[r²SCAN+rVV10 on rescaled rev-vdW-DF2 geometries] Ti substituting for one Ir atom in the first layer of the Ir(111) surface (remark: the same calculation in rev-vdW-DF2 missed its lab check on pure metals): Ti_Ir defect formation energy with chemical potentials from solid Ti and solid Ir = -2.63 eV, E_segr from a like site at 4.4 Å depth to this site (negative if exothermic) = 0.27 eV
[RPBE on rescaled rev-vdW-DF2 geometries] Mg_W defect 5.1 Å beneath the Si-terminated surface of tetragonal WSi2(112) (remark: the same calculation in rev-vdW-DF2 missed its lab check on pure metals): Mg_W defect formation energy with chemical potentials from solid Mg and solid W = 2.25 eV
[RPBE on rescaled rev-vdW-DF2 geometries] one substitutional arsenic atom on the titanium sublattice 2.8 Å beneath the Si/Ti-terminated (131) facet of TiSi2 in the C54 structure, lattice constants ordered a < b < c, arsenic displaced from the site upon relaxation (remark: the same calculation in rev-vdW-DF2 missed its lab check on pure metals; metastable, as a structure with a displaced host atom lies lower): E_form(As_Ti) with respect to AsH3(g) − 3/2 H2(g) and solid Ti = 3.52 eV, E_segr from a like site at 4.6 Å depth to this site (negative if exothermic) = 0.00 eV
[r²SCAN+rVV10 on rescaled rev-vdW-DF2 geometries] Sb in place of one Ru atom in the top plane of the Ru(10-10) surface (remark: the same calculation in rev-vdW-DF2 missed its lab check on pure metals): E_form(Sb_Ru) with respect to SbH3(g) − 3/2 H2(g) and solid Ru = -3.52 eV, E_segr from a like site at 4.6 Å depth to this site (negative if exothermic) = -3.08 eV
[r²SCAN+rVV10 on rescaled rev-vdW-DF2 geometries] single Ti dopant replacing a host atom 5.2 Å under the Rh(110) surface (remark: the same calculation in rev-vdW-DF2 missed its lab check on pure metals): Ti_Rh defect formation energy with chemical potentials from solid Ti and solid Rh = -2.65 eV
[BEEF-vdW on rescaled rev-vdW-DF2 geometries] Sn substituting for one Si atom at a depth of 0.3 Å in Ni/Si-terminated NiSi(111), axes chosen so that b < a < c (remark: the same calculation in rev-vdW-DF2 missed its lab check on pure metals): substitution energy referenced to solid α-Sn and solid Si = -0.26 eV, E_segr from a like site at 4.9 Å depth to this site (negative if exothermic) = -1.50 eV
[r²SCAN+rVV10 on rescaled rev-vdW-DF2 geometries] F in place of one Si atom 2.7 Å below the Si-terminated hexagonal MoSi2(10-11) surface, structural relaxation displaces fluorine from the site (remark: the same calculation in rev-vdW-DF2 missed its lab check on pure metals): substitution energy of F for Si (F referenced to gas-phase HF minus ½ H2, Si to solid Si) = 2.68 eV, E_segr from a like site at 4.5 Å depth to this site (negative if exothermic) = -0.57 eV
[RPBE on rescaled rev-vdW-DF2 geometries] Ni-terminated δ-Ni2Si(100) with Ru substituted for one Si atom 3.1 Å below the surface, axes chosen so that b < a < c (remark: the same calculation in rev-vdW-DF2 missed its lab check on pure metals; the clean slab may be magnetic; a whole plane shifted sideways, so it may depend on the slab's size): Ru_Si defect formation energy with chemical potentials from solid Ru and solid Si = 2.86 eV
[RPBE on rescaled rev-vdW-DF2 geometries] Mo_Pt in PtSi(011) (Si-terminated, site depth 1.0 Å), axes chosen so that b < a < c (remark: the same calculation in rev-vdW-DF2 missed its lab check on pure metals): Mo_Pt defect formation energy with chemical potentials from solid Mo and solid Pt = 1.42 eV, E_segr from a like site at 4.0 Å depth to this site (negative if exothermic) = 0.53 eV
[r²SCAN+rVV10 on rescaled rev-vdW-DF2 geometries] Ge substituting for one Mo atom in the first layer of the Mo(100) surface (remark: the same calculation in rev-vdW-DF2 missed its lab check on pure metals): Ge_Mo defect formation energy with chemical potentials from solid Ge and solid Mo = -1.79 eV, E_segr from a like site at 4.6 Å depth to this site (negative if exothermic) = -2.16 eV
[r²SCAN+rVV10 on rescaled rev-vdW-DF2 geometries] Ag in place of one Si atom in the top plane of the Ru/Si-terminated CsCl-type RuSi(110) surface (remark: the same calculation in rev-vdW-DF2 missed its lab check on pure metals): Ag_Si defect formation energy with chemical potentials from solid Ag and solid Si = 1.57 eV, E_segr from a like site at 4.2 Å depth to this site (negative if exothermic) = -1.52 eV
[BEEF-vdW on rescaled rev-vdW-DF2 geometries] Cu in place of one Ru atom 2.1 Å below the Al/Ru-terminated RuAl(110) surface (remark: the same calculation in rev-vdW-DF2 missed its lab check on pure metals): Cu_Ru defect formation energy with chemical potentials from solid Cu and solid Ru = 0.25 eV, E_segr from a like site at 4.2 Å depth to this site (negative if exothermic) = -0.13 eV
[r²SCAN+rVV10 on rescaled rev-vdW-DF2 geometries] Ge substituting for one Pd atom in the first layer of the Pd(100) surface (remark: the same calculation in rev-vdW-DF2 missed its lab check on pure metals): Ge_Pd defect formation energy with chemical potentials from solid Ge and solid Pd = -2.08 eV, E_segr from a like site at 3.9 Å depth to this site (negative if exothermic) = -0.29 eV
[r²SCAN+rVV10 on rescaled rev-vdW-DF2 geometries] Sn_Nb in NbSi2(10-12) (Si-terminated, site depth 1.2 Å), structural relaxation displaces tin from the site (remark: the same calculation in rev-vdW-DF2 missed its lab check on pure metals): substitution energy referenced to solid α-Sn and solid Nb = 1.96 eV, E_segr from a like site at 4.1 Å depth to this site (negative if exothermic) = -2.95 eV